{"compound": "tetragonal MoRuCu", "space_group": "I4mm", "method": "r2SCAN+SOC", "E_f [eV atom⁻¹]": 0.16}
{"compound": "WMo", "space_group": "Cmmm", "method": "GAM", "E_f [eV atom⁻¹]": 0.00}
{"compound": "orthorhombic Pb2Sn2SeS2Te", "space_group": "Pmmm", "method": "LDA", "E_f [eV atom⁻¹]": -0.42}
{"compound": "TiTeS", "space_group": "Cm", "method": "MACE-MPA-0 (machine-learned potential)", "remark": "doubtful: it includes the strain energy of another functional's geometry", "E_f [eV atom⁻¹]": -0.93}
{"compound": "orthorhombic W2CoNi", "space_group": "Pmm2", "method": "SevenNet-l3i5 (machine-learned potential)", "E_f [eV atom⁻¹]": 0.04}
{"compound": "Ca2InO3F", "space_group": "P4/nmm", "method": "SevenNet-0 (machine-learned potential)", "E_f [eV atom⁻¹]": -2.52}
{"compound": "YGeNO2", "space_group": "Imma", "method": "HSE06", "E_f [eV atom⁻¹]": -1.85}
{"compound": "orthorhombic CrRe3Fe2Al2", "space_group": "Fmmm", "method": "optB88-vdW", "remark": "doubtful: it includes the strain energy of another functional's geometry", "E_f [eV atom⁻¹]": 0.00}
{"compound": "Cd3Mg3Se5Te", "space_group": "P3m1", "method": "r2SCAN", "E_f [eV atom⁻¹]": -1.05}
{"compound": "hexagonal Y3ZnGa3Ge2", "space_group": "P-62m", "method": "HSE06", "remark": "doubtful: it includes the strain energy of another functional's geometry", "E_f [eV atom⁻¹]": -0.70}
{"compound": "Ta3Ir2In3", "space_group": "P-62m", "method": "LDA", "E_f [eV atom⁻¹]": -0.23}
{"compound": "orthorhombic ScIrCu", "space_group": "Cmcm", "method": "HSE06", "E_f [eV atom⁻¹]": -0.60}
{"compound": "orthorhombic Zr3Ga5", "space_group": "Pmmm", "method": "r2SCAN", "E_f [eV atom⁻¹]": -0.59}
{"compound": "orthorhombic Hf4N4SO", "space_group": "Cmmm", "method": "PBEsol", "E_f [eV atom⁻¹]": -1.87}
{"compound": "hexagonal Zr3Ti3Sn2Si", "space_group": "P-62m", "method": "LDA", "E_f [eV atom⁻¹]": -0.69}
{"compound": "tetragonal TlBiF4", "space_group": "P4/mmm", "method": "SCAN", "E_f [eV atom⁻¹]": -2.27}
{"compound": "orthorhombic CuAgSn8", "space_group": "C222", "method": "r2SCAN", "E_f [eV atom⁻¹]": 0.14}
{"compound": "hexagonal TiNiGe", "space_group": "P-6m2", "method": "MS-B86bl", "E_f [eV atom⁻¹]": -0.66}
{"compound": "tetragonal MgCu2VTe4", "space_group": "I-42m", "method": "optB88-vdW", "remark": "doubtful: it includes the strain energy of another functional's geometry", "E_f [eV atom⁻¹]": -0.25}
{"compound": "TaRuNiAl", "space_group": "P4mm", "method": "PBEsol", "E_f [eV atom⁻¹]": -0.45}
{"compound": "PbHOBr", "space_group": "P63mc", "method": "r2SCAN", "E_f [eV atom⁻¹]": -1.18}
{"compound": "tetragonal Zr2AuAg", "space_group": "I4/mmm", "method": "LDA", "E_f [eV atom⁻¹]": -0.36}
{"compound": "rhombohedral AsGa3N4", "space_group": "R3m", "method": "PET-OMat-S (machine-learned potential)", "E_f [eV atom⁻¹]": -0.08}
{"compound": "monoclinic Cs2SrZn2S4", "space_group": "C2/m", "method": "PBEsol", "E_f [eV atom⁻¹]": -1.29}